Computed values

Calculations on RaPb4Se5 (Immm) with r²SCAN+rVV10 yield an average QTAIM charge of Ra of 1.45 e, an average QTAIM charge of Pb of 0.95 e and an average QTAIM charge of Se of -1.05 e.

With r2SCAN, we obtain for Au2AgIn (I4/mmm) an average Bader volume of Au of 20.6 Å^3, an average Bader volume of Ag of 16.4 Å^3 and an average Bader volume of In of 16.1 Å^3.

With HSE06, we obtain for NaEuTiNbO6F (Imma) a calculated minimum direct band gap of 2.37 eV.

With r2SCAN, we obtain for ordered Ba0.75Sr0.25MoO4 (P1) a minimum Mo–O interatomic distance of 1.77 angstrom, a minimum Sr–O interatomic distance of 2.62 angstrom and a minimum Ba–O interatomic distance of 2.71 angstrom.

With r2SCAN, we obtain for YPd4CuSn2 (R-3m) a width of the energy range where the principal components of Re ε differ in sign of 0.00 eV and a mean imaginary part of the interband dielectric function from 800 to 2500 nm of 29.

With r2SCAN, we obtain for Rh2PdZn4 (I4/mmm) a ρλ product along the least favorable axis of 29.9 ×10⁻¹⁶ Ω m².

Calculations on Sr4MnF10 (I4/m) with r²SCAN+U yield an ab-plane effective electron mass of 0.56 m₀ and an effective electron mass in the c direction of 0.55 m₀.

With r²SCAN+U, we obtain for Ba2NbVO6 (I4/mmm) an elastic modulus c11 of 326 GPa, an elastic modulus c12 of 95.0 GPa, an elastic modulus c13 of 93.7 GPa, an elastic modulus c33 of 274 GPa, an elastic modulus c44 of 90.3 GPa and an elastic modulus c66 of 107 GPa.